Calculated properties

We ran r²SCAN-L on the (100) surface of Ni5Al3 [Pbam] (9.9 Å film) and found that its work function Φ is 4.40 eV.
When the (10-10) surface of Mn2Rh3Sb [P-3m1] (3.8 Å film) is calculated with HSE, the work function Φ is 4.29 eV.
We ran GGA-PBEsol on the (100) surface of Nb8V2Mo [C2/m] (22.6 Å film) and found that its work function Φ is 4.04 eV.
We ran rMS-RPBEl on the Si4 Ti1 V1 (110) surface [#22] (film 6.0 angstroms in thickness) and found that its work function Φ is 4.15 eV.
We ran HSE on the (001) surface of FeAl [Imma] (16.3 Å film) (remark: doubtful: the cells may be in different spin or electronic states, so their differences needn't come from the stated change) and found that its work function Φ is 4.36 eV.
We ran r²SCAN on the Pd2 Pt1 Sn2 (100) surface [#36] (film 8.6 angstroms in thickness) and found that its work function Φ is 4.61 eV.
We ran GGA-PBEsol on an ultrathin sheet of Nb1 Te3 and found that its work function Φ is 4.81 eV.
When the Au5 Cu6 Ni1 (010) surface [#65] (film 11.7 angstroms in thickness) is calculated with r²SCAN+rVV10, the work function Φ is 4.87 eV.
We ran optB88-vdW on the (110) surface of LuAlSi [Cmcm] (14.7 Å film) and found that its work function Φ is 4.05 eV.
When the Co2 Cu1 Nb1 (110) surface [#225] (film 6.1 angstroms in thickness) is calculated with GGA-PBEsol, the work function Φ is 4.72 eV.
We ran HSE on the Ca2 Hf1 Ir3 (10-10) surface [#194] (film 9.8 angstroms in thickness) and found that its work function Φ is 3.20 eV.
When the (001) surface of TaNb2Mo2Si10 [Fmmm] (11.4 Å film) is calculated with optB88-vdW, the work function Φ is 4.10 eV.
When the (110) surface of NpSe [Fm-3m] (6.0 Å film) is calculated with HSE, the work function Φ is 2.84 eV.
When the Cd2 Ge2 Sr1 (100) surface [#139] (film 4.5 angstroms in thickness) is calculated with r²SCAN, the work function Φ is 3.32 eV.
We ran DFT-LDA on the (010) surface of Hf3Rh2CuGaAl2 [Amm2] (12.4 Å film) and found that its work function Φ is 4.04 eV.
We ran HISS on the (001) surface of BaCuSi [P213] (9.8 Å film) and found that its work function Φ is 2.93 eV.
We ran HSE03 on the Co3 Mn3 Si2 (11-20) surface [#160] (film 3.9 angstroms in thickness) and found that its work function Φ is 3.92 eV.
When the (0001) surface of YZr3 [P63/mmc] (7.8 Å film) is calculated with r²SCAN, the work function Φ is 3.99 eV.
We ran HISS on the (101) surface of CaAg4Zn2 [I4/mmm] (12.5 Å film) and found that its work function Φ is 4.09 eV.
When the (111) surface of Fe3As [Pm-3m] (6.2 Å film) is calculated with HSE (remark: doubtful), the work function Φ is 4.36 eV.
When a (111) surface slab of Sn3 Yb1 (approximately 11 Å thick, with Ge on the outermost Sn sites) is calculated with GGA-PBEsol, the work function Φ is 3.67 eV.
When an ultrathin sheet of Se2 Ta5 [#139] (1-layer-thick film) is calculated with rev-vdW-DF2, the work function Φ is 4.06 eV.
When the Sb2 Sc2 Y1 Zr1 (100) surface [#107] (film 4.2 angstroms in thickness) is calculated with SCAN+rVV10, the work function Φ is 3.48 eV.
When a (11-20) surface slab of Ca1 Ga1 Rh1 Sr1 (roughly 11 angstroms thick, using the ordered phase's crystallographic axes, outermost gallium atoms replaced by indium) is calculated with BEEF-vdW, the work function Φ is 3.36 eV.
We ran r²SCAN on the Ge1 Ni1 Ta1 (010) surface [#62] (film 3.7 angstroms in thickness) and found that its work function Φ is 4.53 eV.
When the Fe1 Si2 Zr2 (100) surface [#127] (film 12.3 angstroms in thickness) is calculated with HSE, the work function Φ is 3.65 eV.
We ran DFT-LDA on the (100) surface of CaPtGeSi2 [I4mm] (6.4 Å film) and found that its work function Φ is 4.36 eV.
When the Al1 As1 Ga1 Sb1 (010) surface [#8] (film 10.6 angstroms in thickness) is calculated with r²SCAN, the work function Φ is 4.47 eV.
We ran r²SCAN on the (110) surface of Ta2VW3 [P4/mmm] (4.5 Å film) and found that its work function Φ is 4.70 eV.
When the Mo3 Ti1 (010) surface [#65] (film 6.7 angstroms in thickness) is calculated with TASK, the work function Φ is 4.33 eV.
We ran vdW-DF3-opt2 on the Ge1 Ta2 (101) surface [#140] (film 10.0 angstroms in thickness) and found that its work function Φ is 4.28 eV.
When the S1 Te1 Y2 (11-20) surface [#194] (film 6.0 angstroms in thickness) is calculated with r²SCAN, the work function Φ is 2.82 eV.